Simulation summary

At the r2SCAN with HSE06 band edges level, the Nb_Y defect in YAG (Al5Y3O12) (Ia-3d) (remark: less sure for a partly filled d or f shell; the host's gap may be too narrow) shows a (+2/+1) defect level above the top of the valence band of 2.83 eV, a (+2/+1) defect level below the bottom of the conduction band of 3.42 eV, a (+1/0) defect level above the top of the valence band of 4.24 eV and a (+1/0) defect level below the bottom of the conduction band of 2.01 eV.
According to PBEsol on r2SCAN geometries, interstitially incorporated Ir in amorphous Na2Si2O5 (cell average, taking the minimum-energy configuration from each cell) (remark: not checked against measurements; a learned potential made the glass) has a (+3/+2) defect level above the top of the valence band of 0.35 eV, a (+2/+1) defect level above the top of the valence band of 1.83 eV, a (+1/0) defect level above the top of the valence band of 2.33 eV and a (0/-1) defect level above the top of the valence band of 2.46 eV.
According to HSE, a nearest-neighbor V_Ge–B_Ge pair in zinc-blende Si0.5Ge0.5 (alloy with ordered site occupancy, spin-only moment 0 μ_B at charge state -1, 1 μ_B at charge state -2, higher-energy metastable configuration at charge state -1) (remark: the same atoms are lower as another defect; the spin is unsure; the pair isn't bound at some charges) has a (-1/-2) defect level above the top of the valence band of 0.65 eV and a (-1/-2) defect level below the bottom of the conduction band of 0.44 eV.
According to G0W0 from r2SCAN + r2SCAN relaxation energies, the Si_i defect in ordered Ga0.25Al0.75P (P-43m) (ordered alloy) (remark: a lower state may be missing; a charge may not be stable; not converged with the cell's size; not checked against measurements) has a (0/-1) defect level above the top of the valence band of 2.45 eV.
According to HSE, a nearest-neighbor Sn_Ga–Fe_Ga pair in hexagonal GaN (μ_tot(q = +1) = 5 μB, μ_tot(q = 0) = 4 μB, q = 0 in a metastable atomic configuration) has a (+1/0) defect level above the top of the valence band of 2.25 eV and a (+1/0) defect level below the bottom of the conduction band of 0.96 eV.
According to HSE, the Pd_Zn defect in ordered Mg0.5Zn0.5O (Pmc21) (ordered alloy) (remark: less sure for a partly filled d or f shell; the host's gap may be too narrow) has a (+2/+1) defect level above the top of the valence band of 0.49 eV, a (+2/+1) defect level below the bottom of the conduction band of 3.37 eV, a (+1/0) defect level above the top of the valence band of 1.54 eV, a (+1/0) defect level below the bottom of the conduction band of 2.32 eV, a (0/-1) defect level above the top of the valence band of 3.05 eV and a (0/-1) defect level below the bottom of the conduction band of 0.81 eV.
According to DD-r2SCAN, Sb on Ga's site in zinc-blende GaSb (F-43m) (in its lowest form at each charge) (remark: not checked against measurements) has a (+1/0) defect level above the top of the valence band of 0.58 eV, a shift per unit pressure of the (+1/0) defect level measured from the valence band edge, ET − EV of 17 meV/GPa and a pressure coefficient of EC − ε(+1/0) of 128 meV/GPa.
At the r²SCAN level, interstitially incorporated Ni in amorphous GeO2 (cell average, taking the minimum-energy configuration from each cell) (remark: not checked against measurements; a learned potential made the glass) shows a (+2/0) defect level above the top of the valence band of 2.31 eV.
At the r2SCAN with HSE06 band edges level, interstitial Ta in MgAl2O4 spinel (Fd-3m) (remark: a lower state may be missing; spin-orbit coupling matters here, and is left out; less sure for a partly filled d or f shell; the host's gap may be too narrow) shows a (+2/+1) defect level above the top of the valence band of 5.61 eV, a (+2/+1) defect level below the bottom of the conduction band of 1.57 eV, a (+1/0) defect level above the top of the valence band of 6.11 eV, a (+1/0) defect level below the bottom of the conduction band of 1.07 eV, a (0/-1) defect level above the top of the valence band of 6.91 eV and a (0/-1) defect level below the bottom of the conduction band of 0.28 eV.
According to r²SCAN, the Fe_Y defect in cubic Y2O3 (Y site with O coordination number 6 and average bond distance 2.28 Å, supercell moment 4 μB for charge +1, 5 μB for charge 0) (remark: this method missed its lab check) has a (+1/0) defect level above the top of the valence band of 0.81 eV and a (+1/0) defect level below the bottom of the conduction band of 3.86 eV.
At the HSE level, Sn on Si's site next to Zn on Si's site in diamond cubic Si (Fd-3m) (net spin 1 μB at charge -1 and 0 μB at charge -2) shows a (-1/-2) defect level above the top of the valence band of 0.94 eV and a (-1/-2) defect level below the bottom of the conduction band of 0.20 eV.
At the HSE level, the Si_Hf defect in ordered Hf0.5Zr0.5O2 (Pc) (μ_tot(q = +1) = 1 μB, μ_tot(q = 0) = 0 μB) (remark: it has rearranged away from the named sites) shows a (+1/0) defect level above the top of the valence band of 1.04 eV and a (+1/0) defect level below the bottom of the conduction band of 4.58 eV.